{"compound": "gold aluminum selenide (AuAlSe2)", "space_group": "P3m1, trigonal", "method": "RPBE+D3", "remark": "doubtful: it includes the strain energy of another functional's geometry", "ΔHf [eV/atom]": -0.26}
{"compound": "ScGaN2", "space_group": "Cm", "method": "PBE", "remark": "doubtful: it includes the strain energy of another functional's geometry", "ΔHf [eV/atom]": -0.94}